DFT results

Crystal, Space group, Case, Functional, Remark, True tensile stress (at 13.8% tensile strain) [GPa], True tensile stress (at 14.4% tensile strain) [GPa], True tensile stress (at 15% tensile strain) [GPa]
TaAl3, I4/mmm, "D022 structure, in tension along [100], other stresses relaxed", RPBE, past the first instability in r2SCAN, 19.2, 19.0, 18.2